DFT results

Q: What does HSE give for the (Ca_Ga–C_N) defect complex in hexagonal GaN (remark: C_N–Ca_Ga(+4) may not be converged; the host may rearrange around C_N(+3))?
A: The binding energy (positive if they attract) (C_N(+3) + Ca_Ga(+1) → C_N–Ca_Ga(+4)) is 3.54 eV.

Q: What does HSE give for La on Al's site next to a vacancy of O in α-Al2O3 in R-3c (remark: a lower state of La_Al–v_O(+3) may be missing)?
A: The binding energy (positive if they attract) (Fermi level at the valence band's top) is 1.67 eV.

Q: What does HSE give for the (Cu_i–Si_Hf) defect complex in monoclinic HfO2 in P2_1/c?
A: The binding energy (positive if they attract) (Fermi level at the host's own trapped hole's level) is 0.68 eV, the binding energy (positive if they attract) (Fermi level at mid-gap) is 1.08 eV and the binding energy (positive if they attract) (between neutral defects) is 1.95 eV.

Task: estimate the r²SCAN result for the (La_Zr–Ge_Zr) defect complex in baddeleyite (ZrO2).
Answer: binding energy (positive if they attract) (Ge_Zr(0) + La_Zr(0) → Ge_Zr–La_Zr(0)) 1.01 eV, binding energy (positive if they attract) (Ge_Zr(0) + La_Zr(-1) → Ge_Zr–La_Zr(-1)) 0.62 eV and binding energy (positive if they attract) (Ge_Zr(-2) + La_Zr(-1) → Ge_Zr–La_Zr(-3)) -0.15 eV

Q: What does r²SCAN give for the (H_i–Vac_Al) defect complex in rhombohedral AlLaO3 in R-3c (remark: the host may rearrange around v_Al–H_i(0); the host may rearrange around v_Al(-1))?
A: The binding energy (positive if they attract) (v_Al(-1) + H_i(+1) → v_Al–H_i(0)) is 2.12 eV.

Q: What does HSE give for Cl on O's site next to Na on Zn's site in wurtzite ZnO in P63mc (remark: a level of Na_Zn may be missing)?
A: The binding energy (positive if they attract) (Fermi level at the valence band's top) is 0.68 eV, the binding energy (positive if they attract) (Fermi level at mid-gap) is 0.68 eV, the binding energy (positive if they attract) (Fermi level at the conduction band's bottom) is 0.68 eV and the binding energy (positive if they attract) (between neutral defects) is 3.21 eV.

Q: What does r²SCAN give for the (Se_P–O_P) defect complex in zinc blende InP in F-43m?
A: The binding energy (positive if they attract) (O_P(+1) + Se_P(+1) → O_P–Se_P(+2)) is -0.23 eV.

Task: estimate the PBE0 result for the (Ga_i–Ca_Ga) defect complex in beta-Ga2O3 in C2/m.
Answer: binding energy (positive if they attract) (Ca_Ga(-1) + Ga_i(+3) → Ca_Ga–Ga_i(+2)) 1.61 eV and binding energy (positive if they attract) (Ca_Ga(-1) + Ga_i(+1) → Ca_Ga–Ga_i(0)) 0.77 eV

Q: What does r²SCAN give for the (Vac_B–Mg_B) defect complex in c-BN (remark: Mg_B–v_B(+1) can rearrange into a lower defect; the host may rearrange around Mg_B–v_B(+1); Mg_B–v_B can rearrange into a lower defect)?
A: The binding energy (positive if they attract) (Mg_B(0) + v_B(+1) → Mg_B–v_B(+1)) is 0.90 eV.

Task: estimate the HSE result for the (Ge_In–C_O) defect complex in bixbyite In2O3 (remark: the host may rearrange around C_O–Ge_In(+5); C_O–Ge_In(+5) may not be converged; C_O(+6) may not be converged).
Answer: binding energy (positive if they attract) (Fermi level at mid-gap) -0.45 eV

Task: estimate the HSE result for the (Vac_N–S_N) defect complex in wurtzite AlN in P6_3mc.
Answer: binding energy (positive if they attract) (S_N(+1) + v_N(+2) → S_N–v_N(+3)) -0.85 eV, binding energy (positive if they attract) (S_N(+1) + v_N(+1) → S_N–v_N(+2)) -0.35 eV, binding energy (positive if they attract) (S_N(+1) + v_N(0) → S_N–v_N(+1)) 0.49 eV, binding energy (positive if they attract) (S_N(+1) + v_N(-1) → S_N–v_N(0)) 1.22 eV, binding energy (positive if they attract) (S_N(0) + v_N(-1) → S_N–v_N(-1)) 1.67 eV and binding energy (positive if they attract) (S_N(0) + v_N(-2) → S_N–v_N(-2)) 1.69 eV

Q: What does HSE give for the (La_Hf–La_Hf) defect complex in monoclinic ordered Hf0.5Zr0.5O2 in Pc (an ordered alloy) (remark: La_Hf–La_Hf(-2) can rearrange into a lower defect; La_Hf–La_Hf can rearrange into a lower defect)?
A: The binding energy (positive if they attract) (Fermi level at mid-gap) is -0.26 eV and the binding energy (positive if they attract) (Fermi level at the conduction band's bottom) is -0.26 eV.